When N on O's site in amorphous In-Ga-Zn oxide (In:Ga:Zn = 1:4:1) (Fermi level at the conduction band minimum, against ½N2 and ½O2) is calculated with DFT-HSE06 (remark: a learned potential made the glass; not checked against measurements, and a related check on crystals missed), the root-mean-square deviation of the formation energy from its site average, charge +1 is 0.42 eV and the root-mean-square deviation of the formation energy from its site average, charge -1 is 0.31 eV.

When H interstitial near the Si(001) interface with Si4O5N2 (0.4 Å into the Si from interface 2, bonded to 1 Si at charge +1, bonded to 1 Si at charge -1) is calculated with DFT-HSE06 (remark: one site in one model), the net spin magnetic moment in charge state -1 is 0.00 Bohr magnetons, the minimum bond length at the H atom (H–Si bond), charge state -1 is 1.567 Å and the IAO partial charge on H (charge state -1) is -0.19 e.

We ran LAK + Boltzmann transport with a constant relaxation time on SnTaS2 (P6_3/mmc, #194) (r2SCAN structure) (remark: the same calculation in r2SCAN missed its lab check on Hall coefficients for a constant mean free path; may not be converged; so anisotropic that a polycrystal's value can lie far from the mean) and found that its weak-field ordinary Hall coefficient at 295 K with the magnetic field along the a axis is 1.98 ×10⁻¹⁰ m³/C, its low-field ordinary Hall coefficient RH at 295 K for B ∥ c is -0.460 ×10⁻¹⁰ m³/C and its 295 K ordinary Hall coeff. (low field, avg. over directions, − for electrons, + for holes) is 1.17 ×10⁻¹⁰ m³/C.

We ran HISS on oxygen vacancy near the a-Hf0.5Zr0.5O2/a-SiO2 interface (3.1 Å into the amorphous SiO2 from interface 1, at a site bonded to 2 Si, Fermi level at the VBM of amorphous Hf0.5Zr0.5O2, against O2 molecules) (remark: one site in one model; a nearby site is lower; a lower state of another sort isn't counted; not checked against measurements) and found that its formation energy (q = +1) is 3.59 eV.

We ran DFT-PBEsol on the band of the O-H stretch of OH bonded to Ge (4 modes per cell) at the reacting site before the step O-H* + SiMe3(NMe2) → O-SiMe3* + HNMe2 on Ge(100)-(2×1), with one OH and one H on each dimer, and every OH on the same side of the row (1.3 nm² cell) and found that its ⟨d⟩ of the stretching bonds is 0.976 Å.

We ran PBE0-D3(BJ)//ωB97X-D3(BJ) on the gas-phase reaction HCl + Si(CH3)(OSiH3)3 → CH4 + SiCl(OSiH3)3 (second reactant: a molecular model of a methyl; surface modeled: a low-k organosilicate) (remark: not checked against measurements) and found that its ΔHr(T = 298 K) is -90.3 kJ/mol.

When the gas-phase reaction Ba(dmap)2 + H2O → Ba(OH)(dmap) + Hdmap (dmap: 1-dimethylamino-2-propoxo) is calculated with ωB97M(2)//PBE0-D3(BJ) (remark: not checked against measurements; the saddle lies below the separated products; the reactants first form a complex; the barrier from the reactants' complex may be much higher), the apparent enthalpy barrier of the single step at 298 K, relative to infinitely separated reactants is -73.9 kJ/mol.

When the ligand transfer O* + PCl3 → O-PCl2* + Cl*, which hands Cl to a top Mo atom (originally bonded to 6 O) on clean α-MoO3(010) surface (1.29 nm² cell) is calculated with r²SCAN+rVV10 (remark: a structure isn't fully relaxed; its electronic state is in doubt; the slab may be too thin), the ZPE(product) − ZPE(separated reactants) is 0.09 eV.

When the aqueous-phase conversion of [CrCl5(H2O)]²⁻ to [CrCl6]³⁻ by uptake of Cl⁻ and loss of H2O is calculated with r²SCAN-D4/SMD//B3LYP-D4 with 12 explicit outer waters (remark: the same calculation in ωB97M-V/SMD missed its lab check; the method's mean absolute error on like measurements is 1.9 log units), the lg K for complex formation at 25 °C is -8.0.

When B at a vacancy trap site in W (Im-3m, #229) (B next to 5 W) is calculated with DFT-r2SCAN (remark: not checked against measurements), the binding energy of interstitial boron to the vacancy excluding ZPE (positive for attraction) is 2.89 eV and the vacancy trapping energy of interstitial boron with zero-point correction (positive when trapping is favorable) is 2.97 eV.

When an O atom (bonded to C and Si, and to Ir of the surface; one of 2 alike) of intact adsorbed Si(OEt)4 on bare Ir(111) slab (coverage 0.98 per nm²) is calculated with PBEsol ΔSCF on r²SCAN+rVV10 geometries (remark: its lab check passed, but had no case like this), the O 1s XPS peak position on a Fermi-referenced binding-energy scale calibrated with one measured line is 532.27 eV.

We ran PBE0-D3(BJ) on r²SCAN+rVV10 geometries on the reaction Si-OH + NH3 → Si-NH2 + H2O of one molecule with one Si-OH bond in amorphous SiO2 with one OH group to six Si (modelled as Si36O75H6) (at one 1.61 Å bond picked as typical, with the attacked Si bonded to 4 O, and the leaving O to 1 H and 1 Si at an angle of 123° to the bond) (remark: the glass is a bond-switching model) and found that its calculated Γ-point band gap of the cell before the molecule is introduced is 8.20 eV, its calculated Γ–Γ gap of the periodic cell at the reactant-complex geometry is 7.06 eV, its calculated gamma-point energy gap of the simulation cell at the TS geometry is 7.02 eV and its calculated Γ-point electronic gap of the cell in the reaction's final state is 6.63 eV.

We ran LDA on PBEsol geometries on a random distribution of Cl on the N sublattice of TaN (Fm-3m, #225) (5.8 per 100 lattice sites, or 12% of the N sites) (remark: the perfect host distorts too; the lattice partly rebuilt itself on relaxing; a cell changed shape, which a film might not allow) and found that its Fermi-level DOS per atom is 0.31 states/(eV atom).

When the band of the Si-N stretch of NH2 bonded to Si (mixed with the motion of the slab's own bonds; one mode per cell) at the reacting site before the step Mo(CO)6 → Mo(CO)5* + CO on β-Si3N4(0001) with 6.0 NH2 and 6.0 NH per nm² (1.5 nm² cell) is calculated with DFT-PBEsol (remark: not checked against measurements), the infrared band strength per cell for out-of-plane polarisation is 5.6 km/mol.

We ran DFT-r2SCAN on N on O's site in amorphous In-Ga-Zn oxide (In:Ga:Zn = 5:1:6) (at an O site originally bonded to Ga at 1.82 Å, In at 2.15 Å, In at 2.16 Å) (remark: a learned potential made the glass; not checked against measurements, and a related check on crystals missed; a single hole may be bound too weakly; one site in one model; may include the glass's own relaxation) and found that its correlation energy U including structural relaxation is 0.17 eV.

We ran LAK on r²SCAN geometries on an In atom (bonded to 6 O; to 5 O without the defect; 2.70 Å from the defect) at interstitial H (charge +1; as a hydroxyl; nearest metals In at 2.7 Å, In at 2.8 Å, In at 2.9 Å, In at 3.0 Å and In at 3.1 Å) in amorphous mixed oxide of indium, gallium and zinc in the atomic proportions 4:1:1 (remark: such values missed their lab check, which had only other elements; a learned potential made the glass; includes a lasting rearrangement of the glass) and found that its C_Q(¹¹⁵In) is -268 MHz.

When the aqueous cleavage of the Si-O bond of Si(OH)2-O in the ring Si(OH)2O(Si(OH)2O)3 (a cluster model of SiO2) by acid hydrolysis with H3O⁺ (3 further explicit waters, etchant at 1 mol/L, an alternative to the lowest path found, associative path) is calculated with ωB97M-V/SMD//B3LYP-D4 (remark: this method missed its lab check; probably too high, as the hydronium must stay beside the bond), the free energy of activation ΔG_act (25 °C, max. rise from reactants or any prior minimum) is 89.0 kJ/mol.

When a freestanding 1.17 nm (001) film of WSi2 (I4/mmm, #139) (9 atomic layers, both faces Si-terminated and cut 1.29 Å above the next W layer, 300 K, current along [010]) is calculated with RPBE on rescaled r²SCAN geometries (remark: not checked against measurements), the ballistic conductance per unit width G/W is 5.99 G₀/nm, the ballistic conductance per unit cross-sectional area is 0.393 ×10¹⁵ S/m², the ballistic conductance per unit area relative to bulk is 3.00 and the bulk-normalized conductivity (CRTA, same τ as bulk) is 1.80.

When the selenium–tungsten neutral-atom pair in isolation (lowest electronic state found, spin-unrestricted) is calculated with scalar-relativistic Hartree-Fock (remark: unlike r2SCAN's), the net number of unpaired spins at a separation of 1.8 Å is 4 and the net number of unpaired spins at a separation of 2 Å is 4.

When a shorted metal-ferroelectric-metal structure of Pca2_1 Hf0.5Zr0.5O2(001) with Zr-terminated ZrN(111) as top and bottom electrodes (8 cation planes thick, ordered alloy, rock-salt ZrN strained to fit the film, abrupt single-domain model, polarization counted from cubic fluorite) is calculated with HSE06 band edges on the r²SCAN+rVV10 line-up (remark: this method missed its lab check; the electrode is strained by up to 6.7%; a band edge is near the Fermi level in r2SCAN+rVV10, so carriers may spill into the film), the EC − EF at the interface that the polarisation points away from is 1.29 eV, the EC − EF at the interface that the polarisation points towards is 0.60 eV, the hole injection barrier at the electrode from which the polarization points away is 4.45 eV and the hole barrier height for polarization directed toward the interface is 5.14 eV.

When the antiphase boundary on (3 1 0) with displacement vector 1/2[1 -1 1] in CsCl-type RuAl is calculated with r²SCAN + Landauer transport (remark: this method missed its lab check on pure metals' clean boundaries), the area-normalized resistance is 2.24 fΩ m², the mean electron reflectivity is 74.5 % and the Landauer conductance per unit area is 0.3322 ×10¹⁵ S/m².

When the reaction NiCp(NO)(g) + 2/3 Si3H8(g) → NiSi2(s) + CpH(g) + 13/6 H2(g) + NO(g) is calculated with rev-vdW-DF2 (remark: this method missed its lab check, putting depositions too far uphill), the E_elec(products) − E_elec(reactants) is -0.52 eV, the Gibbs free energy of reaction at 200 °C and 1 bar partial pressure of each gas is -1.93 eV, the Gibbs free energy of reaction at 300 °C and 1 bar partial pressure of each gas is -2.21 eV and the Gibbs free energy of reaction at 400 °C and 1 bar partial pressure of each gas is -2.48 eV.

We ran r²SCAN+rVV10 on one Pb adatom on free-standing monolayer 1H-MoS2 with a 21.8° pentagon-heptagon tilt boundary containing S-S bonds (remark: not checked against measurements) and found that its permeation barrier across the sheet, referenced to the landing site is 2.98 eV.

We ran rev-vdW-DF2//r²SCAN+rVV10 on CoCp(CO)2 adsorbed on α-cristobalite SiO2(101) with 4.9 single silanols per nm² (coverage 0.61 per nm², intact) (remark: the same calculation in r2SCAN+rVV10 missed its lab check) and found that its adsorbate binding energy Eb (more negative = stronger binding) is -0.73 eV.